{"compound": "ordered Mg0.6Cd0.2Hg0.2Se0.2Te0.8", "space_group": "Cm", "method": "HSE06", "GH [GPa]": 14.42, "Hill Young's modulus EH [GPa]": 38.57, "enthalpy of mixing ΔH_mix from the Imm2 end members Cd4HgSeTe4 and Mg4HgSeTe4 [meV atom⁻¹]": -3.362, "Poisson's ratio (Hill)": 0.337, "polycrystalline longitudinal sound velocity [km s⁻¹]": 3.456, "S-wave velocity of the polycrystalline material [km s⁻¹]": 1.713}
{"compound": "Al2Au4Sr3", "space_group": "C2/m", "method": "PET-OMAD-S (machine-learned potential)", "GH [GPa]": 19.33, "Hill Young's modulus EH [GPa]": 51.92, "Poisson's ratio (Hill)": 0.343, "polycrystalline longitudinal sound velocity [km s⁻¹]": 3.088, "S-wave velocity of the polycrystalline material [km s⁻¹]": 1.510, "Debye temperature ΘD from the average sound velocity [K]": 174.9}